Computed values

| crystal | space group | case | theory | calculated energy band gap [eV] | experiment |
|---|---|---|---|---|---|
| RbPbH2 | C2 | - | N12-SX | 2.04 | - |
| NbB₄ | P6₃/mmc | - | HISS+SOC | 0.00 | - |
| Ti | P6/mmm | +1.5% uniaxial strain along [0001] | DFT-LDA | 0.00 | unstrained Ti (P63/mmc): band gap 0 eV (a metal, no gap) |
| Pt3S2Se4 | P3m1 | on the lattice of Sn3S2Se4 | HSEsol+SOC | 0.88 | - |